Calculated properties

harmonic transition-state theory on optB88-vdW//rev-vdW-DF2 gives the reaction HCl* → Cl* + H* on Cu(111) (remark: the same calculation in rev-vdW-DF2 missed its lab check on barriers) a log10 of the forward rate constant in s⁻¹ (200 °C) of 10.1, a log10 of the forward rate constant in s⁻¹ (300 °C) of 10.4, a log10 of the forward rate constant in s⁻¹ (400 °C) of 10.6, a log10 of the backward rate constant in s⁻¹ (300 °C, per site at unit coverages) of 2.9 and a log10 of the reaction probability per collision from the gas (300 °C) of -1.3.
harmonic transition-state theory on RPBE//rev-vdW-DF2 predicts that the reaction SiFI3* → SiFI2* + I* on Si-terminated IrSi(011) (axes b < a < c) (remark: no saddle, as the path falls straight to the products; the reactant is unbound in this method, so this means little) has a log10 of the forward rate constant in s⁻¹ (200 °C) of 12.4, a log10 of the forward rate constant in s⁻¹ (300 °C) of 12.4 and a log10 of the forward rate constant in s⁻¹ (400 °C) of 12.3.
harmonic transition-state theory on r2SCAN+rVV10//rev-vdW-DF2 predicts that the reaction AlH2(CH3)* → AlH2* + CH3* on Al/Co-terminated CoAl(110) (remark: the same calculation in rev-vdW-DF2 missed its lab check on barriers; no saddle, as the path falls straight to the products; the slab's lower magnetic state isn't used) has a log10 of the forward rate constant in s⁻¹ (200 °C) of -1.2, a log10 of the forward rate constant in s⁻¹ (300 °C) of 1.0, a log10 of the forward rate constant in s⁻¹ (400 °C) of 2.5, a log10 of the backward rate constant in s⁻¹ (300 °C, per site at unit coverages) of 7.5 and a log10 of the reaction probability per collision from the gas (300 °C) of 0.0.
harmonic transition-state theory on optB88-vdW//rev-vdW-DF2 predicts that CCHCC* → CHC* + C2* on Ir(211) (remark: the same calculation in rev-vdW-DF2 missed its lab check on barriers) has a log10 of the forward rate constant in s⁻¹ (200 °C) of 3.1, a log10 of the forward rate constant in s⁻¹ (300 °C) of 4.9, a log10 of the forward rate constant in s⁻¹ (400 °C) of 6.3 and a log10 of the backward rate constant in s⁻¹ (300 °C, per site at unit coverages) of -2.8.
harmonic transition-state theory on rev-vdW-DF2 predicts that the reaction MoCp(CO)2(NO)* → Mo(cyclo[CCHCHCHCH])(CO)2(NO)* + H* on Mo(110) precovered with 4.6 H per nm² (1.75 nm² cell) (remark: this method missed its lab check on clean surfaces' barriers; the barrier may be too high, as the path starts above the reactants' lowest state; may be too fast, as any rise to the separated fragments isn't counted) has a log10 of the forward rate constant in s⁻¹ (200 °C) of -1.1, a log10 of the forward rate constant in s⁻¹ (300 °C) of 1.5, a log10 of the forward rate constant in s⁻¹ (400 °C) of 3.4 and a log10 of the reaction probability per collision from the gas (300 °C, if the layer doesn't block it) of 0.0.
harmonic transition-state theory on r2SCAN+rVV10//rev-vdW-DF2 gives the reaction Ti(N(CH3)2)2Cl2* → Ti(N(CH3)2)Cl2* + N(CH3)2* on Si-terminated C54-TiSi2(111) precovered with 17.6 Si per nm² (lateral cell area: 1.36 nm²) (remark: the same calculation in rev-vdW-DF2 missed its lab check on clean surfaces' barriers; the surface itself rearranges; the layer rearranges into a lower form than its reference; the layer has a lower arrangement that the search missed; the saddle has no imaginary mode on a rigid slab; counts from the reactant's rearranged layer; the search may have missed a lower arrangement of the layer; DFT didn't follow the whole path) a log10 of the forward rate constant in s⁻¹ (200 °C) of 9.5, a log10 of the forward rate constant in s⁻¹ (300 °C) of 9.9, a log10 of the forward rate constant in s⁻¹ (400 °C) of 10.2 and a log10 of the backward rate constant in s⁻¹ (300 °C, per site at unit coverages) of -2.6.
harmonic transition-state theory on r2SCAN+rVV10//rev-vdW-DF2 predicts that the reaction Al(N(CH3)2)(Me-amd)* → Al(N(CH3)2)* + Me-amd* on Al/Ni-terminated NiAl(110) (Me-amd: N,N'-dimethylacetamidinate) (remark: the same calculation in rev-vdW-DF2 missed its lab check on barriers; the saddle has no imaginary mode on a rigid slab; DFT didn't follow the whole path) has a log10 of the forward rate constant in s⁻¹ (200 °C) of 1.1, a log10 of the forward rate constant in s⁻¹ (300 °C) of 2.9, a log10 of the forward rate constant in s⁻¹ (400 °C) of 4.2 and a log10 of the backward rate constant in s⁻¹ (300 °C, per site at unit coverages) of 11.0.
harmonic transition-state theory on rev-vdW-DF2 gives the loss of one N atom from adsorbed HCN to the Rh(111) surface, leaving CH* and N*, at a CN precoverage of 2.0 per nm² (lateral cell area: 1.01 nm²) (remark: this method missed its lab check on clean surfaces' barriers) a log10 of the forward rate constant in s⁻¹ (200 °C) of 4.2, a log10 of the forward rate constant in s⁻¹ (300 °C) of 5.7, a log10 of the forward rate constant in s⁻¹ (400 °C) of 6.8 and a log10 of the backward rate constant in s⁻¹ (300 °C, per site at unit coverages) of -0.3.
harmonic transition-state theory on RPBE//rev-vdW-DF2 predicts that the reaction cyclo[CH2CH2CHCHCH]* → CpH* + H* on N-terminated ε-TaN(10-11) (remark: the barrier may be too low, as DFT didn't follow the whole path) has a log10 of the forward rate constant in s⁻¹ (200 °C) of 5.3, a log10 of the forward rate constant in s⁻¹ (300 °C) of 6.8, a log10 of the forward rate constant in s⁻¹ (400 °C) of 7.8 and a log10 of the backward rate constant in s⁻¹ (300 °C, per site at unit coverages) of 1.1.
harmonic transition-state theory on RPBE//rev-vdW-DF2 predicts that the reaction CH3CH* + O* → CH2CH* + OH* on the Ru(0001) surface has a log10 of the forward rate constant in s⁻¹ (200 °C, per site at unit coverages) of -2.2, a log10 of the forward rate constant in s⁻¹ (300 °C, per site at unit coverages) of 0.3, a log10 of the forward rate constant in s⁻¹ (400 °C, per site at unit coverages) of 2.1 and a log10 of the backward rate constant in s⁻¹ (300 °C, per site at unit coverages) of 5.2.
harmonic transition-state theory on optB88-vdW//rev-vdW-DF2 predicts that the reaction AlH(acac)* → Al(acac)* + H* on Al/Sc-terminated Al3Sc(111) (acac: acetylacetonate) (remark: the same calculation in rev-vdW-DF2 missed its lab check on barriers) has a log10 of the forward rate constant in s⁻¹ (200 °C) of 8.5, a log10 of the forward rate constant in s⁻¹ (300 °C) of 9.2, a log10 of the forward rate constant in s⁻¹ (400 °C) of 9.6 and a log10 of the backward rate constant in s⁻¹ (300 °C, per site at unit coverages) of 9.4.
harmonic transition-state theory on r2SCAN+rVV10//rev-vdW-DF2 gives the splitting of surface-bound SiH3Cl into surface-bound SiH2Cl and one hydrogen adatom on the nickel/silicon-terminated (010) face of NiSi (b the shortest axis, c the longest) (remark: the same calculation in rev-vdW-DF2 missed its lab check on barriers) a log10 of the forward rate constant in s⁻¹ (200 °C) of 11.8, a log10 of the forward rate constant in s⁻¹ (300 °C) of 12.1, a log10 of the forward rate constant in s⁻¹ (400 °C) of 12.2, a log10 of the backward rate constant in s⁻¹ (300 °C, per site at unit coverages) of 6.2 and a log10 of the reaction probability per collision from the gas (300 °C) of 0.0.